DFT results

## Mg2Cd (space group C2/c)
r2SCAN meta-GGA results
density of states N(E) averaged over approximately EF ± 0.2 eV: 0.290 states/eV per atom
ħω_p (directional average): 6.584 eV
(ρλ)_avg over directions: 12.84 10⁻¹⁶ Ω m²

## HfTiMoZn (space group F4̄3m)
DFT (PBEsol) results
density of states N(E) averaged over approximately EF ± 0.2 eV: 0.955 states/eV per atom
mean Fermi velocity ⟨vF⟩: 3.087 10⁵ m/s
G_VRH: 37.90 GPa
VRH Young's modulus: 105.0 GPa
elastic stiffness constant C11: 187.4 GPa
elastic stiffness constant C12: 135.9 GPa

## Hf₄ZnGa (space group I422)
r2SCAN meta-GGA results
density of states N(E) averaged over approximately EF ± 0.2 eV: 0.956 states/eV per atom
ħω_p (directional average): 3.415 eV
intraband plasma frequency ωp (E ∥ ab): 2.614 eV
bare c-axis plasma frequency ωp,c: 4.618 eV
(ρλ)_avg over directions: 14.34 10⁻¹⁶ Ω m²
ab-plane ρ × λ: 20.87 10⁻¹⁶ Ω m²

## CaLaCu₂As₂ (space group P3̄m1)
r²SCAN+rVV10 results
density of states N(E) averaged over approximately EF ± 0.2 eV: 0.310 states/eV per atom

## V2WSi6 (space group C222)
r2SCAN meta-GGA results
density of states N(E) averaged over approximately EF ± 0.2 eV: 0.434 states/eV per atom

## NbTiMoS₆ (space group P3m1)
r²SCAN+rVV10 results
density of states N(E) averaged over approximately EF ± 0.2 eV: 0.409 states/eV per atom

## CoAlSi (space group P2₁/m), at a pressure of 3 GPa
DFT (PBEsol) results
density of states N(E) averaged over approximately EF ± 0.2 eV: 0.478 states/eV per atom

## EuAgBi (space group P6₃mc)
PBEsol+SOC results
density of states N(E) averaged over approximately EF ± 0.2 eV: 1.464 states/eV per atom
highest spin magnetic moment among all atomic sites: 6.576 Bohr magnetons
max. abs. orbital moment on a single atom: 0.245 Bohr magnetons

## Sn3Si4C3 (space group R3m)
DFT-LDA results
density of states N(E) averaged over approximately EF ± 0.2 eV: 0.200 states/eV per atom

## TiPdAu (space group I4mm), biaxially strained by -1.5% in the (110) plane, cell otherwise fixed
SCAN results
density of states N(E) averaged over approximately EF ± 0.2 eV: 0.413 states/eV per atom
mean Fermi velocity ⟨vF⟩: 4.362 10⁵ m/s
strain energy Es: 10.47 meV per atom
average in-plane stress (tensile positive): -7.764 GPa

## HfWCu₄ (space group F4̄3m), using the HfWZn₄ cell parameters
DFT (PBEsol) results
density of states N(E) averaged over approximately EF ± 0.2 eV: 1.260 states/eV per atom
spin polarization around the Fermi energy: -1.93 %
highest spin magnetic moment among all atomic sites: 0.620 Bohr magnetons

## Au₃Zn (space group P4/mmm)
DFT (PBEsol) results
density of states N(E) averaged over approximately EF ± 0.2 eV: 0.273 states/eV per atom
mean Fermi velocity ⟨vF⟩: 11.54 10⁵ m/s
ħω_p (directional average): 8.425 eV
intraband plasma frequency ωp (E ∥ ab): 8.398 eV
bare c-axis plasma frequency ωp,c: 8.480 eV
(ρλ)_avg over directions: 8.825 10⁻¹⁶ Ω m²

## CoTeI (space group Pmmn)
r2SCAN meta-GGA results
density of states N(E) averaged over approximately EF ± 0.2 eV: 0.340 states/eV per atom

## ordered Ga₀.₈In₀.₂ (space group C2/m)
DFT (PBEsol) results
density of states N(E) averaged over approximately EF ± 0.2 eV: 0.345 states/eV per atom
ħω_p (directional average): 7.307 eV
(ρλ)_avg over directions: 10.67 10⁻¹⁶ Ω m²

## BaCdGe (space group P63/mmc), on the lattice of BaAuGe
HSE06 hybrid DFT results
density of states N(E) averaged over approximately EF ± 0.2 eV: 0.219 states/eV per atom

## YScZn₂ (space group Fm3̄m)
HSE06 hybrid DFT results
density of states N(E) averaged over approximately EF ± 0.2 eV: 0.645 states/eV per atom
mean Fermi velocity ⟨vF⟩: 4.690 10⁵ m/s

## Zr2SSeTe2 (space group P3m1), +1% uniaxial strain along [11-20], other dimensions held
rev-vdW-DF2 results
density of states N(E) averaged over approximately EF ± 0.2 eV: 0.234 states/eV per atom
strain energy Es: 0.667 meV per atom
σ (uniaxial, tension positive): 0.885 GPa

## BaPt₃ (space group R3̄m), under uniaxial strain of -1.5% in the [112̄0] direction
BEEF-vdW results
density of states N(E) averaged over approximately EF ± 0.2 eV: 0.609 states/eV per atom
mean Fermi velocity ⟨vF⟩: 5.306 10⁵ m/s
strain energy Es: 3.219 meV per atom
σ (uniaxial, tension positive): -2.709 GPa

## MoAs2 (space group C2/m), on the lattice of TaAs2
DFT (PBEsol) results
density of states N(E) averaged over approximately EF ± 0.2 eV: 0.424 states/eV per atom

## Mo₃Se₄Te₂ (space group P3̄m1)
PBEsol+SOC results
density of states N(E) averaged over approximately EF ± 0.2 eV: 0.338 states/eV per atom

## HfTiSe₂Te₂ (space group P3m1)
vdW-DF3-opt2 results
density of states N(E) averaged over approximately EF ± 0.2 eV: 0.332 states/eV per atom

## LaZr2CoIr (space group Cmcm)
r²SCAN+rVV10 results
density of states N(E) averaged over approximately EF ± 0.2 eV: 0.696 states/eV per atom

## BaCaAuAg (space group Amm2)
r²SCAN+SOC results
density of states N(E) averaged over approximately EF ± 0.2 eV: 0.618 states/eV per atom
mean Fermi velocity ⟨vF⟩: 4.434 10⁵ m/s

## ordered Al₀.₅In₀.₃₇₅Ga₀.₁₂₅ (space group P4/mmm)
HSE03 results
density of states N(E) averaged over approximately EF ± 0.2 eV: 0.428 states/eV per atom

## Heusler AuAgZn₂, using the ScAgZn₂ cell parameters
r2SCAN meta-GGA results
density of states N(E) averaged over approximately EF ± 0.2 eV: 0.236 states/eV per atom
mean Fermi velocity ⟨vF⟩: 14.62 10⁵ m/s
ħω_p (directional average): 9.051 eV
(ρλ)_avg over directions: 8.853 10⁻¹⁶ Ω m²

## Y₃AlO (space group Pm3̄m)
HISS results
density of states N(E) averaged over approximately EF ± 0.2 eV: 0.527 states/eV per atom
G_VRH: 56.68 GPa
VRH Young's modulus: 140.9 GPa
elastic stiffness constant C11: 163.9 GPa
elastic stiffness constant C12: 55.18 GPa
elastic stiffness constant C44: 58.29 GPa

## W2Pt3 (space group I4/mmm)
OFR2 results
density of states N(E) averaged over approximately EF ± 0.2 eV: 0.759 states/eV per atom

## TaMoRu₃Ag₃ (space group P6̄m2)
BLYP results
density of states N(E) averaged over approximately EF ± 0.2 eV: 0.837 states/eV per atom

## AuGeAs₂ (space group C2/m)
HISS+SOC results
density of states N(E) averaged over approximately EF ± 0.2 eV: 0.232 states/eV per atom
mean Fermi velocity ⟨vF⟩: 10.97 10⁵ m/s

## niobium digermanide (NbGe₂) (space group Fddd)
rev-vdW-DF2 results
density of states N(E) averaged over approximately EF ± 0.2 eV: 0.450 states/eV per atom

## YNiCdSi2 (space group I-4m2), on the lattice of YNiZnSi2
mBEEF results
density of states N(E) averaged over approximately EF ± 0.2 eV: 0.214 states/eV per atom

## orthorhombic SrCuO₂, under biaxial strain of -1% in the (010) plane
DFT-LDA results
remark: doubtful: a missing or small moment may come from starting with too little spin, or none
density of states N(E) averaged over approximately EF ± 0.2 eV: 0.173 states/eV per atom